Formula  Symmetry  Case  Functional  Remark  Conduction-band effective mass [m_0]
ordered Mg0.5Zn0.5GeO3  R3  -  GGA-PBE  -  0.28
Cd2Zn3S5  R3m  +3.6% biaxial strain in the (0001) plane  GGA-PBEsol  -  0.14
SbPN2Cl4  Cm  -  LDA  -  1.30
BiAuF4  Cmmm  -  optB88-vdW  -  0.68
MgCd4Se2Te3  I-4m2  +1.5% uniaxial strain along [110]  GGA-PBEsol  -  0.07
ordered AgGa0.5Al0.5O2  C2/m  lattice parameters set to Na2GaAlO4 values  RPBE  -  0.23
GeSi2O6  C2  uniaxially strained by +0.75% along [001]  GGA-PBEsol  -  0.54
Al2ScLuO6  Imm2  -  GGA-PBEsol  -  1.40
ordered ScGa0.5Al0.5O3  R3  at 7.5 gigapascals  GGA-PBEsol  doubtful: the result may have an error that comes from the set-up or the analysis  2.96
tetragonal PTO  -  uniaxially strained by +3% along [001]  GGA-PBEsol  doubtful  0.89
ordered In0.5Ga0.5AlO3  Cm  ε_biax = +1.5% in the (010) plane  GGA-PBEsol  -  0.29
BiSeBr (bismuth selenobromide)  Pnma  -  rVV10  -  0.29
akimotoite (MgSiO3)  R-3  -1% biaxial strain in the (0001) plane  mBJ  -  0.44
SnZrPb2O6  R3m  biaxially strained by +1.6% in the (0001) plane, cell otherwise fixed  GGA-PBE  -  0.36
SiGe5N8  Pm  -1.5% biaxial strain in the (001) plane  GGA-PBEsol  -  0.30
TiGeO4  P-42_1m  lattice parameters set to SnGeO4 values  AM05  -  1.67
MgZnSiGeO6  R3  -  GGA-PBEsol  -  0.31
cubic strontium fluoride  -  -  GGA-PBE  -  0.52
β-bismuth(III) arsenate  -  ε_biax = -2% in the (001) plane  AM05  -  0.58
K2Sn2AsSb  P3m1  +2% uniaxial strain along [1-100]  LDA  doubtful: the gap is so narrow that the bands may be inverted  0.24
PtSe2  -  sheet, +2.4% uniaxial strain in its plane, at right angles to a shortest lattice vector, other dimensions held  GGA-PBEsol  doubtful  0.28
GeHf2O6  C222  biaxially strained by +2% in the (100) plane, cell otherwise fixed  GGA-PBE  -  0.69
AuAsP2O7  C2  -  GGA-PBE  -  1.52
ordered Mg0.375Zn0.625S0.125Se0.875  Pm  -  GGA-PBE  -  0.14
In2Sc2YN5  Immm  ε_biax = -1% in the (100) plane  GGA-PBE  -  0.60
Cs2CdSe2O6  R-3m  +1.5% biaxial strain in the (10-10) plane, other dimensions held  LDA  -  0.60
WSr2O5  C2/m  -  GGA-PBEsol  -  0.73
Co3LaB4O12  R32  -  GGA-PBEsol  -  1.72
ScTaO4  Cmc21  at 5 GPa  GGA-PBE  doubtful  2.11
AlGa2BN4  R3m  -  GGA-PBEsol  -  0.41
Al4PAs3  Pmm2  -1.6% biaxial strain in the (001) plane  PBEsol+D3(BJ)  -  0.29
MgFBr  P6_3/mmc  uniaxially strained by +2.4% along [1-100], zero transverse strain  optB88-vdW  -  0.38